Calculated properties

EAM (force field) predicts that the W-Mo compound WMo5 in P2/m, no. 10 (uniaxial [100] strain of -1.5%, laterally clamped) has a total energy per atom referenced to zero strain of 5.046 meV/atom and a uniaxial stress (tension positive) of -7.013 GPa.

DFT-PBEsol predicts that Mg2Zn5O7 in Cm (+2.4% biaxial strain in the (001) plane, other dimensions held) has an average electron effective mass of 0.19 m_e.

DFT-PBEsol predicts that niobium vanadium oxide (NbVO5) in Cm, no. 8 (biaxial ε_∥ = +1.6%, (001) plane) has an average volume per atom of 13 Å³ per atom.

DFT (r2SCAN) gives tin lanthanum niobium oxide (Sn2LaNbO6) in Fm-3m, no. 225 (remark: doubtful: it includes the strain energy of another functional's geometry) a ΔH_f of -2.1 eV/atom.